First-principles data

Task: estimate the DFT-r2SCAN result for B₂SbP [#122].
Answer: net magnetic moment 0.00 μB per atom

Task: estimate the r²SCAN+rVV10 result for CsBi [P212121].
Answer: net magnetic moment 0.00 μB per atom

Q: What does BEEF-vdW give for Al₃BiLa₂O₉ [#165]?
A: The net magnetic moment is 0.00 μB per atom.

Task: estimate the DFT-r2SCAN result for Y₃O [#167].
Answer: net magnetic moment 0.00 μB per atom

Q: What does r²SCAN+rVV10 give for GeBr₄ [#215]?
A: The net magnetic moment is 0.00 μB per atom.

Q: What does DFT-r2SCAN give for VBiO₄ [#8]?
A: The net magnetic moment is 0.00 μB per atom.

Task: estimate the r²SCAN+rVV10 result for ReTa₄Cs₅OF₂₈ [#1].
Answer: net magnetic moment 0.00 μB per atom

Task: estimate the r²SCAN+rVV10 result for In₃NaCl₄ [#160].
Answer: net magnetic moment 0.00 μB per atom

Q: What does DFT-HSE06 give for Ta2O5 [C2]?
A: The net magnetic moment is 0.00 μB per atom.

Q: What does r²SCAN+rVV10 give for CuLu [#62]?
A: The net magnetic moment is 0.00 μB per atom.

Q: What does r²SCAN+rVV10 give for Ag₃NOF₈ [#85]?
A: The net magnetic moment is 0.00 μB per atom.

Q: What does r²SCAN+U give for MoRhCrO₆ [#102]?
A: The net magnetic moment is 0.00 μB per atom.